We ran TASK on interstitial O near the interface of amorphous ZrO2 on amorphous SiO2 (0.8 Å into the amorphous ZrO2 from interface 1, bonded to 2 O at charge +2, bonded to 3 Zr at charge -2) (remark: one site in one model; shallow levels aren't counted; the defect moves or rebonds away from this site; its depth differs with its charge) and found that its stable charge state at the VBM of amorphous ZrO2 is 2 e and its most stable charge state when EF lies at the CBM of a-ZrO2 is -2 e.